Computed values

Q: What does DFT-PBEsol give for the band of the bend of OH bonded to two Al (the 2nd highest in wavenumber of 3 such; one mode per cell) at the reacting site before the step O-H* + MoOCl4 → O-MoOCl3* + HCl on hydroxylated α-Al2O3(0001) surface with 15.3 bridging OH groups per nm² (1.4 nm² cell) (remark: not checked against measurements; less sure, as it couples to atoms that were held)?
A: The out-of-plane IR intensity per cell is 0.1 km/mol.